W substitution for Ir at the coincidence-lattice interface between IrAl(110) and O-terminated α-quartz SiO2(0001) (solute at its lowest-energy site, one per 1.27 nm², with SiO2 strained 1.4% and -0.6% to fit a 10:6 surface-cell match at 0° rotation) was studied in r2SCAN (remark: an idealized interface, with no sites tried inside the SiO2; the partner has distorted; the host has moments that may be an artifact), where its shortest W-Ir distance from the solute equals 2.55 Å, its shortest W-Al distance from the solute equals 3.01 Å, its shortest W-O distance from the solute equals 3.13 Å, its Bader charge of the W solute equals 1.21 e and its Voronoi volume of the W solute equals 17.1 Å³.